First-principles data

Formula, Case, Functional, Shortest bond length from Cd to the ligand's phenolic O [Å], Longest bond length from Cd to the ligand's phenolic O [Å], d(Cd–OH2) [Å]
[Cd(C6H4O2)2(H2O)2]²⁻ in aqueous solution, "distorted trigonal bipyramidal, singlet, ligand bound by 3 phenolic O; ligand, in any protonation state: catecholate", B3LYP-D4/C-PCM with no outer waters, 2.182, 2.233, 2.420